With PBEsol ΔSCF on HSE06 geometries, we obtain for an O atom (bonded to 1 H at 0.99 Å and 3 Hf at 2.13 to 2.67 Å; bonded to the added H; 2.6 Å into the amorphous HfO2 from the interface) at interstitial H (charge +1; 1.7 Å into the amorphous HfO2 from the interface) in a stack of amorphous HfO2 on amorphous InGaZnO4 (remark: atoms' shifts narrowly missed their lab check; one small model of the interface; the band offset between the layers probably has the wrong sign) a ΔBE(O 1s) vs. the interior mean of defect-free amorphous InGaZnO4 of 0.90 eV, an initial-state contribution to the O 1s core-level shift relative to the mean line position inside defect-free amorphous InGaZnO4 of 0.14 eV and a final-state shift ΔEFS(O 1s) vs. the mean line inside a-InGaZnO4 without the defect of 0.76 eV.